Task: estimate the transition-state theory on optB88-vdW//r²SCAN+rVV10 result for PCl3 adsorbed on methylated amorphous SiO2 as a model for SiOCH, with 2.8 Si–CH3 nm⁻² and 1.4 OH nm⁻² (1.45 nm² cell) (remark: not checked against measurements; one patch of a glass that a learned potential made; the slab may have a lower form).
Answer: Arrhenius activation energy Ea,des for desorption of the intact molecule, T = 250 °C 0.59 eV, decadic logarithm of the molecular desorption rate constant in s⁻¹ at 150 °C 9.0, decadic logarithm of the molecular desorption rate constant in s⁻¹ at 250 °C 10.4, decadic logarithm of the molecular desorption rate constant in s⁻¹ at 350 °C 11.3 and decadic logarithm of the molecular desorption rate constant in s⁻¹ at 450 °C 11.9